Computed values

We ran a mean-field microkinetic model on rev-vdW-DF2 (worse than guessing on published processes) on Ir-on-Ir(111) thermal ALD with an Ir(EtCp)(1,5-cyclooctadiene) half-cycle followed by the N2H4 half-cycle (doses: 10 Pa for 2 s then 100 Pa for 10 s, with 5 s purges, cod: 1,5-cyclooctadiene) (remark: this model missed its lab check; the model has no sink for the precursor's carbon, so any that stays limits growth; no sign that the precursor is stable; rests on which adsorbates are assumed to crowd each other; the precursor may go on decomposing, so the real window may end far lower; the film may be impure) and found that its upper temperature limit of the ALD window (scanned from 50 to 400 °C) is 400 °C. We ran a mean-field microkinetic model on rev-vdW-DF2 (worse than guessing on published processes) on thermal ALD of Rh on Rh(111) from Rh(C2H4)2(acac), then O2, then NH3 (doses: 10 Pa for 2 s then 100 Pa for 10 s then 100 Pa for 10 s, with 5 s purges, acac: acetylacetonate) (remark: this model missed its lab check; depends on steps whose barriers are unknown; the model has no sink for the precursor's carbon, so any that stays limits growth; no sign that the precursor is stable; the precursor may go on decomposing, so the real window may end far lower; the film may be impure) and found that its upper temperature limit of the ALD window (scanned from 50 to 400 °C) is 400 °C. When AB-type thermal ALD of Mo on Mo(110) (A = Mo(CH2CHCH2)Cp(CO)2, B = O2) (doses: 10 Pa for 2 s then 100 Pa for 10 s, with 5 s purges) is calculated with a mean-field microkinetic model on RPBE//rev-vdW-DF2 (worse than guessing on published processes) (remark: this model missed its lab check; the precursor already loosens a ligand as it lands; the model has no sink for the precursor's carbon, so any that stays limits growth; no sign that the precursor is stable; saturation is unsure, as dense layers rebuild the surface), the upper temperature limit of the ALD window (scanned from 50 to 400 °C) is 400 °C. When thermal ALD of Ru on Ru(0001) from Ru(CH2CHCH2)2(cod), then O2, then CH3OH (doses: 10 Pa for 2 s then 100 Pa for 10 s then 100 Pa for 10 s, with 5 s purges, cod: 1,5-cyclooctadiene) is calculated with a mean-field microkinetic model on optB88-vdW//rev-vdW-DF2 (worse than guessing on published processes) (remark: this model missed its lab check; the model has no sink for the precursor's carbon, so any that stays limits growth; no sign that the precursor is stable; the window has gaps), the upper temperature limit of the ALD window (scanned from 50 to 400 °C) is 400 °C.